First-principles data

When BiGaGe$_{2}$ (I-42d) is calculated with N12, the heat of formation is 0.13 eV atom⁻¹. We ran DFT-PBEsol on N$_{2}$ScZr (R-3m) and found that its lowest q = 0 optical phonon frequency ν$_{opt}$ (minus sign if imaginary) is 204.7 cm⁻¹, its ρ$_{ph}$(300 K) in the ab plane is 11.27 uOhm cm, its ρ$_{c}$ (phonon-limited, 300 K) is 11.93 uOhm cm, its electron-phonon mass enhancement parameter λ is 0.449 and its electronic mean free path ℓ at 300 K is 9.214 nm. When MgAuPtAl (F-43m) (on the lattice of MgRhPtAl) is calculated with DFT-HSE06, the calculated E$_{g}$ is 0.00 eV. We ran DFT-r2SCAN on CMoNNb (R3m) and found that its heat of formation is -0.54 eV atom⁻¹. We ran r2SCANh on Al$_{3}$As$_{5}$B$_{2}$ (R3m) (+2.4% isotropic strain within the (10-10) plane) and found that its calculated E$_{g}$ is 1.16 eV. When SrMgAg5 (I-4m2) is calculated with PET-MAD-S 1.6 (machine-learned potential), the atomic volume is 20.7 A^3/atom. When N$_{2}$SiZn (R3m) (using the ZnGeN$_{2}$ cell parameters) is calculated with PBEsol0, the calculated direct gap E$_{g}$,dir is 2.241 eV. When Al$_{2}$AsGaInP$_{3}$ (Amm2) is calculated with DD-r2SCANH, the calculated E$_{g}$ is 2.29 eV. We ran DFT-r2SCAN on AlAs$_{4}$Y$_{3}$ (R3m) and found that its mean high-frequency relative permittivity is 7.587 and its n$_{avg}$ (long-wavelength limit, mean over directions) is 2.755. We ran optB88-vdW on Mg$_{2}$PdSc$_{2}$ (I4/mmm) and found that its heat of formation is -0.39 eV atom⁻¹. When Be2CdZn3Te6 (P3m1) (+4.5% shear strain between [1-100] and [11-20]) is calculated with PET-OMat-S (machine-learned potential), the E$_{strain}$ is 4.099 meV/atom and the shear stress is 1.053 GPa. When GaSb (cubic, F-43m) at ambient pressure is measured, a = 6.09 Å (single crystal). When GaSb (zincblende, F-43m) at ambient pressure is measured, the density is 5.63 g/cm³ (300 K). When GaSb-I (P = 2 GPa) is calculated with DFT-PBEsol, the cell length a is 6.040 Å, the mass density is 5.773 g cm⁻³, the average nearest-neighbor distance is 2.615 Å, the shortest Sb nearest-neighbour distance is 2.615 Å, the longest Sb–X distance (X = first-shell neighbor) is 2.615 Å and the change in cell volume is -3.506 %.